Calculated properties

Pt3ZrCa2Ge4 [P-4m2]
functional: GGA-PBEsol
average DOS within approximately ±0.4 eV of the Fermi level: 0.450 states/eV per atom
polycrystalline shear modulus in the Voigt-Reuss-Hill approximation: 32.87 GPa
E_VRH: 89.85 GPa
C11: 141.6 GPa
C12: 85.00 GPa
C13: 99.63 GPa

SnMg4Sb [P4/mmm], (101) surface, film 15.7 angstroms in thickness
functional: GGA-PBEsol
workfunction: 3.0 eV

Mg3Ga [Pm-3m]
functional: HSE
average DOS within approximately ±0.4 eV of the Fermi level: 0.301 states/eV per atom

pyrochlore indium disilicate, iron at the indium position, 1 out of 8
functional: r²SCAN
unit-cell parameter a: 9.397 Å
⟨dNN⟩ (dopant site, 2-fold coordination): 1.913 Å
relative change in volume per atom: -1.091 %

Heusler SnPd2Mn, (110) surface, film 6.7 angstroms in thickness
functional: HSE
remark: doubtful: it includes the strain energy of another functional's geometry
surface energy: 1.1 J/m^2

rhombohedral TaBiBa2O6, iridium at the tantalum position, 1 out of 4
functional: GAM
remark: doubtful: it includes the strain energy of another functional's geometry
energy of substitution: 7.8 eV

Fe2Y3B2N3 [I4/mmm], (100) surface, film 5.1 angstroms in thickness
functional: r²SCAN
remark: doubtful: it includes the strain energy of another functional's geometry
surface energy: 2.4 J/m^2

niobium gallium carbide MAX phase, silicon at the carbon position, 1 out of 8
functional: GGA-PBEsol
average DOS within approximately ±0.4 eV of the Fermi level: 0.438 states/eV per atom

TiZrBa2O6 [Fm-3m], neutral zirconium-on-titanium antisite defect, 40-atom supercell, elemental reference states
functional: GGA-PBEsol
E_f: -0.4 eV

YBa2S3, (10-10) film, ca. 14 Å thick, in the ordered crystal's own setting
functional: GGA-PBEsol
unit-cell parameter a: 4.170 Å
b-axis lattice constant: 10.71 Å
average nearest-neighbor distance ⟨dNN⟩: 2.873 Å
thickness t measured between outermost atomic centres: 13.28 Å

Zn3SSe2 [I-4m2], arsenic at the selenium position, 1 out of 10
functional: r²SCAN
calculated largest energy gap near the Fermi level: 1.586 eV
calculated E_LUMO − E_HOMO: 0.092 eV

ZrTeS4, Sb substituting for Te in a sheet, 1 in 6
functional: r²SCAN
unit-cell parameter a: 3.739 Å
b-axis lattice constant: 6.576 Å
thickness t measured between outermost atomic centres: 2.955 Å
⟨dNN⟩ (dopant site, 6-fold coordination): 2.629 Å
relative variation of the area per atom: -0.283 %

RuBa2N2 [I4/mmm], neutral nitrogen monovacancy, 25-atom supercell
functional: r²SCAN
average outward relaxation of the first-neighbor shell around the defect: 0.029 Å
largest atomic shift in the host crystal: 0.080 Å

Fe2CoSn3 [Cmmm]
functional: GGA-PBEsol
volume: 17 Å³/atom

PtTaSe3Te [Cm], sheet, 1 layer thick
functional: MS0
remark: doubtful
workfunction: 4.3 eV

CdAg2GeTe4 [I-4]
functional: PET-OMat-S (machine-learned potential)
volume: 33 Å³/atom

Ga2Y4N, (001) film, ca. 15 Å thick, in the ordered crystal's own setting
functional: r²SCAN
average DOS within approximately ±0.2 eV of the Fermi level: 0.478 states/eV per atom

NbRuRhAl, (110) film, about 8 Å thick, with Cu for the outermost Al
functional: r²SCAN
average DOS within approximately ±0.2 eV of the Fermi level: 0.663 states/eV per atom

Ga3InIr4La2 [P-4m2], thallium at the indium position, 1 out of 4
functional: r²SCAN
energy of substitution: 1.0 eV

GeSe, Al substituting for Ge in a sheet, 3.7% Al
functional: HSE
remark: doubtful
E_vac − E_CBM: 3.3 eV

ZrAsS [Immm], (100) surface, film 5.4 angstroms in thickness
functional: GGA-PBEsol
calculated bandgap energy: 0.0 eV

SnGaZnSb3 [Imm2], (010) surface, film 8.9 angstroms in thickness
functional: BEEF-vdW
remark: doubtful: it includes the strain energy of another functional's geometry
surface energy: 0.5 J/m^2

AlY3O6 [R-3], neutral oxygen monovacancy (next to 1 Al), 40-atom supercell
functional: r²SCAN
calculated largest energy gap near the Fermi level: 3.000 eV
calculated E_LUMO − E_HOMO: 1.808 eV

CdPb2S2Se [P1]
functional: optB88-vdW
calculated bandgap energy: 0.9 eV